DFT results

formula & space group & system & theory & remark & result \\
\hline
zinc-blende GaAs & F-43m & interstitial Si & HSE06 & the guest may have taken a host atom's site & nearest-neighbour Si–As distance, charge state 0 2.34 angstrom \\
CuAu-I Ga$_{0.5}$Al$_{0.5}$As & - & Si in an interstitial position, atomically ordered alloy & HSE06 & the guest may have taken a host atom's site & nearest-neighbour Si–As distance, charge state +4 2.37 angstrom \\
ordered In$_{0.75}$Al$_{0.25}$As & No. 215 & Si in an interstitial position, atomically ordered alloy & DD-RSH-CAM & the guest may have taken a host atom's site & nearest-neighbour Si–As distance, charge state +4 2.37 angstrom \\